Calculated properties

PET-OMat-S (machine-learned potential) run on tetragonal Zn2Ag2Y (#139), +2.4% biaxial strain in the (110) plane, other dimensions held finished: energy difference ΔE with respect to the unstrained lattice = 11.37 meV atom⁻¹, mean in-plane stress (negative in compression) = 3.615 GPa
GFN1-xTB (tight binding) run on tetragonal Al4PAs2Sb (#121), +3% uniaxial strain along [100], other dimensions held finished: energy difference ΔE with respect to the unstrained lattice = 5.789 meV atom⁻¹, uniaxial normal stress (compression negative) = 2.721 GPa
PET-MAD-S 1.6 (machine-learned potential) run on rhombohedral zinc silicon arsenide (#160), +2% biaxial strain in the (11-20) plane, other dimensions held finished: energy difference ΔE with respect to the unstrained lattice = 7.933 meV atom⁻¹, mean in-plane stress (negative in compression) = 2.772 GPa
r2SCAN run on zinc-blende cadmium telluride, -2% biaxial strain in the (111) plane finished: energy difference ΔE with respect to the unstrained lattice = 7.017 meV atom⁻¹, mean in-plane stress (negative in compression) = -1.492 GPa
PBEsol run on Ga5AlP2As4 (R3), +1.2% uniaxial strain along [1-100] finished: energy difference ΔE with respect to the unstrained lattice = 1.147 meV atom⁻¹, uniaxial normal stress (compression negative) = 1.396 GPa
r²SCAN+D3(BJ)-ATM run on tetragonal barium peroxide (#139), -0.75% uniaxial strain along [001] finished: energy difference ΔE with respect to the unstrained lattice = 0.410 meV atom⁻¹, uniaxial normal stress (compression negative) = -1.084 GPa
PBEsol run on chalcopyrite copper aluminum telluride, -3% biaxial strain in the (100) plane finished: energy difference ΔE with respect to the unstrained lattice = 11.64 meV atom⁻¹, mean in-plane stress (negative in compression) = -2.380 GPa
r2SCAN run on orthorhombic CdSiPBi (#24), +1.2% uniaxial strain along [010] finished: energy difference ΔE with respect to the unstrained lattice = 0.632 meV atom⁻¹, uniaxial normal stress (compression negative) = 0.618 GPa
r2SCAN run on rock-salt sodium fluoride (#225), -3% biaxial strain in the (111) plane finished: energy difference ΔE with respect to the unstrained lattice = 7.190 meV atom⁻¹, mean in-plane stress (negative in compression) = -3.370 GPa
PET-OMat-S (machine-learned potential) run on half-Heusler IrNbGe, +3% uniaxial strain along [111] finished: energy difference ΔE with respect to the unstrained lattice = 11.09 meV atom⁻¹, uniaxial normal stress (compression negative) = 6.475 GPa
rev-vdW-DF2 run on 3R graphite (carbon), -3.6% biaxial strain in the (0001) plane finished: energy difference ΔE with respect to the unstrained lattice = 97.96 meV atom⁻¹, mean in-plane stress (negative in compression) = -53.96 GPa
rigid-ion Morse (force field) run on zinc silicate phase III, +1% biaxial strain in the (010) plane, other dimensions held finished: energy difference ΔE with respect to the unstrained lattice = 1.387 meV atom⁻¹, mean in-plane stress (negative in compression) = 1.813 GPa
rSCAN run on cubic mercuric telluride (#216), +3% uniaxial strain along [111], other dimensions held finished: energy difference ΔE with respect to the unstrained lattice = 6.351 meV atom⁻¹, uniaxial normal stress (compression negative) = 1.901 GPa
LDA run on rhombohedral In6NP4As (#146), -2% biaxial strain in the (0001) plane finished: energy difference ΔE with respect to the unstrained lattice = 9.161 meV atom⁻¹, mean in-plane stress (negative in compression) = -3.232 GPa
PET-OMat-S (machine-learned potential) run on AlBAsSb (Pmm2), +4.5% uniaxial strain along [001] finished: energy difference ΔE with respect to the unstrained lattice = 12.19 meV atom⁻¹, uniaxial normal stress (compression negative) = 4.072 GPa
MACE-MPA-0 (machine-learned potential) run on cubic CuIrSc2 (#225), +2.4% biaxial strain in the (110) plane, other dimensions held finished: energy difference ΔE with respect to the unstrained lattice = 15.35 meV atom⁻¹, mean in-plane stress (negative in compression) = 5.666 GPa
r²SCAN+D3(BJ) run on trigonal Ga3InTe3Se (#156), +1.5% biaxial strain in the (0001) plane, other dimensions held finished: energy difference ΔE with respect to the unstrained lattice = 4.024 meV atom⁻¹, mean in-plane stress (negative in compression) = 1.373 GPa
rigid-ion Morse (force field) run on trigonal ordered Mg0.125Zn0.875O (#156), -3% biaxial strain in the (0001) plane finished: energy difference ΔE with respect to the unstrained lattice = 13.33 meV atom⁻¹, mean in-plane stress (negative in compression) = -6.384 GPa
r2SCAN run on tetragonal In2LiSbTe2 (#119), +0.75% biaxial strain in the (110) plane finished: energy difference ΔE with respect to the unstrained lattice = 0.459 meV atom⁻¹, mean in-plane stress (negative in compression) = 0.285 GPa
MACE-MPA-0 (machine-learned potential) run on YGe3 (Cmcm), +2.4% biaxial strain in the (010) plane, other dimensions held finished: energy difference ΔE with respect to the unstrained lattice = 12.22 meV atom⁻¹, mean in-plane stress (negative in compression) = 3.679 GPa
PET-OMat-S (machine-learned potential) run on cubic SbRh3 (#221), -2.4% biaxial strain in the (001) plane finished: energy difference ΔE with respect to the unstrained lattice = 20.12 meV atom⁻¹, mean in-plane stress (negative in compression) = -9.101 GPa
BEEF-vdW run on orthorhombic NiIrW2 (#25), +3% uniaxial strain along [100] (remark: doubtful) finished: energy difference ΔE with respect to the unstrained lattice = 16.15 meV atom⁻¹
PET-MAD-S 1.6 (machine-learned potential) run on chalcopyrite ZnGeP2 (I-42d), +3.38% shear strain between [100] and [001] finished: energy difference ΔE with respect to the unstrained lattice = 4.259 meV atom⁻¹, shear stress σs = 2.050 GPa
r²SCAN+D3(BJ) run on tetragonal BeLiAs (#129), +1.5% biaxial strain in the (100) plane finished: energy difference ΔE with respect to the unstrained lattice = 3.021 meV atom⁻¹, mean in-plane stress (negative in compression) = 2.234 GPa
GFN1-xTB (tight binding) run on orthorhombic Al2GaInP4 (#38), +1% biaxial strain in the (001) plane, other dimensions held finished: energy difference ΔE with respect to the unstrained lattice = 2.190 meV atom⁻¹, mean in-plane stress (negative in compression) = 1.507 GPa
PET-OMat-S+D3(BJ) (machine-learned potential) run on trigonal In5AlAs3Bi3 (#156), -1% uniaxial strain along [11-20] finished: energy difference ΔE with respect to the unstrained lattice = 0.498 meV atom⁻¹, uniaxial normal stress (compression negative) = -0.478 GPa
PET-OMat-S (machine-learned potential) run on α-gallium(III) oxide (#167), +4.5% uniaxial strain along [1-100], other dimensions held finished: energy difference ΔE with respect to the unstrained lattice = 19.90 meV atom⁻¹, uniaxial normal stress (compression negative) = 13.18 GPa
GFN1-xTB (tight binding) run on CuPt-type In0.5Al0.5P, -2% biaxial strain in the (0001) plane finished: energy difference ΔE with respect to the unstrained lattice = 8.237 meV atom⁻¹, mean in-plane stress (negative in compression) = -2.841 GPa
MACE-MPA-0 (machine-learned potential) run on Al3InS6 (Cm), +2% biaxial strain in the (001) plane finished: energy difference ΔE with respect to the unstrained lattice = 4.452 meV atom⁻¹, mean in-plane stress (negative in compression) = 1.320 GPa
PET-OMat-S (machine-learned potential) run on Pb5C4Ge (I-4m2), +1% biaxial strain in the (001) plane, other dimensions held finished: energy difference ΔE with respect to the unstrained lattice = 1.994 meV atom⁻¹, mean in-plane stress (negative in compression) = 1.441 GPa
PET-MAD-S 1.6+D3(BJ) (machine-learned potential) run on orthorhombic PtK2Se2 (#71), +2.25% shear strain between [100] and [010] finished: energy difference ΔE with respect to the unstrained lattice = 0.987 meV atom⁻¹, shear stress σs = 0.558 GPa
vdW-DF3-opt2 run on hexagonal ScCsS2 (#194), -4.5% uniaxial strain along [1-100] finished: energy difference ΔE with respect to the unstrained lattice = 12.52 meV atom⁻¹, uniaxial normal stress (compression negative) = -3.471 GPa